Crystal & Symmetry & System & Functional & Remark & Result \\
\hline
zinc-blende boron nitride & - & B vacancy ($\mathrm{V_{B}}$), charge -3, atom: B with 4 N at 1.46 to 1.62 Å, 2.5 Å from the defect & PBEsol ΔSCF on r2SCAN geometries & such values missed their lab check, which had only other elements & core-level B 1s binding-energy shift (relative to the perfect crystal) -2.29 eV \\
α-cristobalite SiO$_{2}$ (101) with a trimethylsiloxy grafting density of 2.4 nm⁻² and a surface OH density of 2.4 nm⁻² & - & B atom (bonded to 3 Cl, and to O of the surface) of intact adsorbed BCl3, adsorbate coverage of 0.61 per nm² & PBEsol ΔSCF on r2SCAN+rVV10 geometries & not checked against measurements; one of several forms of this termination; at best metastable, as a reacted form is lower & core-level B 1s binding-energy shift (relative to B bonded to 3 Cl in gaseous BCl3) -1.66 eV \\
clean Rh(111) surface & - & B atom (bonded to 3 H, and to 3 Rh of the surface) of intact adsorbed BH3, adsorbate coverage of 1.01 per nm² & PBEsol ΔSCF on r2SCAN+rVV10 geometries & not checked against measurements & core-level B 1s binding-energy shift (relative to B bonded to 3 H in gaseous BH3, after adding the adsorbate-free surface's work function) -3.82 eV \\
diamond cubic elemental silicon & Fd-3m & B-H pair ($\mathrm{B_{Si}}$–$\mathrm{H_{i}}$), charge 0, atom: B with 1 H at 1.34 Å and 3 Si at 2.07 Å, part of the defect & PBEsol ΔSCF on r2SCAN geometries & such values missed their lab check, which had only other elements; one k-point can split like atoms by about 0.3 eV; less sure, as charge may have moved towards the hole & core-level B 1s binding-energy shift (relative to B on Si's site at charge -1) 0.84 eV \\
amorphous InGaZnO$_{4}$ surface at a coverage of 6.9 OH per nm² & - & B atom (in B2H5; bonded to 3 H and B, and to O of the surface) of reacted B2H6 (split into B2H5 (on O) and H (on Ga)), adsorbate coverage of 0.86 per nm² & HSE06 ΔSCF on r2SCAN+rVV10 geometries & not checked against measurements; one small patch, and a learned potential made the glass; the surface is metastable, as it has a lower form; other products may be lower & core-level B 1s binding-energy shift (relative to B bonded to 4 H and B in gaseous B2H6) -0.03 eV \\
amorphous Al$_{2}$O$_{3}$ with a surface fluorine density of 7.2 nm⁻² & - & B atom (bonded to 3 Cl, and to O of the surface) of intact adsorbed BCl3, adsorbate coverage of 0.90 per nm² & r2SCAN ΔSCF on r2SCAN+rVV10 geometries & not checked against measurements; one small patch, and a learned potential made the glass; the surface is metastable, as it has a lower form; partly dissociated, with a bond stretched by over 18%; at best metastable, as a reacted form is lower; a bond of the surface opens & core-level B 1s binding-energy shift (relative to B bonded to 3 Cl in gaseous BCl3) -0.54 eV; initial-state part of the B 1s shift (relative to B bonded to 3 Cl in gaseous BCl3) 0.30 eV; final-state (screening) part of the B 1s shift (relative to B bonded to 3 Cl in gaseous BCl3) -0.84 eV \\
Ir(111)-(2×2) with 0.25 ML of O in fcc sites & - & B atom (bonded to 3 Cl, and to O of the surface) of intact adsorbed BCl3, adsorbate coverage of 0.98 per nm² & r2SCAN ΔSCF on r2SCAN+rVV10 geometries & not checked against measurements; partly dissociated, with a bond stretched by over 18%; a bond of the surface opens & core-level B 1s binding-energy shift (relative to B bonded to 3 Cl in gaseous BCl3, after adding the adsorbate-free surface's work function) -3.15 eV; initial-state part of the B 1s shift (relative to B bonded to 3 Cl in gaseous BCl3, after adding the adsorbate-free surface's work function) -0.71 eV; final-state (screening) part of the B 1s shift (relative to B bonded to 3 Cl in gaseous BCl3, after adding the adsorbate-free surface's work function) -2.44 eV \\
cubic diamond (carbon) & - & As-B pair ($\mathrm{As_{C}}$–$\mathrm{B_{C}}$), charge 0, atom: B with 3 C at 1.55 Å and 1 As at 1.78 Å, part of the defect & r2SCAN ΔSCF & such values missed their lab check, which had only other elements & core-level B 1s binding-energy shift (relative to B on C's site at charge -1) 1.06 eV; initial-state part of the B 1s shift (relative to B on C's site at charge -1) 1.22 eV; final-state (screening) part of the B 1s shift (relative to B on C's site at charge -1) -0.16 eV \\
Si2N2O & Cmc21 & B on Si's site next to a vacancy of N, charge 0, atom: B with 1 O at 1.38 Å and 2 N at 1.46 to 1.49 Å, part of the defect & r2SCAN ΔSCF & such values missed their lab check, which had only other elements & core-level B 1s binding-energy shift (relative to B on Si's site at charge -1) 1.08 eV; initial-state part of the B 1s shift (relative to B on Si's site at charge -1) 1.00 eV; final-state (screening) part of the B 1s shift (relative to B on Si's site at charge -1) 0.08 eV \\
beta-trisilicon tetranitride & - & B-vacancy pair ($\mathrm{B_{Si}}$–$\mathrm{V_{N}}$), charge +2, on the N site with 3 Si at 1.73 Å, atom: B with 3 N at 1.47 to 1.50 Å, part of the defect & HSE06 ΔSCF on r2SCAN geometries & such values missed their lab check, which had only other elements & core-level B 1s binding-energy shift (relative to B on Si's site at charge -1) 1.38 eV \\
wurtzite aluminium nitride & P6$_{3}$mc & B-H pair ($\mathrm{B_{Al}}$–$\mathrm{H_{i}}$), charge -1, atom: B with 1 H at 1.22 Å and 3 N at 1.63 to 1.64 Å, part of the defect & PBEsol ΔSCF on r2SCAN geometries & such values missed their lab check, which had only other elements & core-level B 1s binding-energy shift (relative to B on Al's site at charge 0) -1.40 eV \\
cubic boron monoarsenide & - & B vacancy ($\mathrm{V_{B}}$), charge -3, atom: B with 4 As at 2.05 to 2.08 Å, 3.4 Å from the defect & PBEsol ΔSCF on r2SCAN geometries & such values missed their lab check, which had only other elements & core-level B 1s binding-energy shift (relative to the perfect crystal) -1.27 eV \\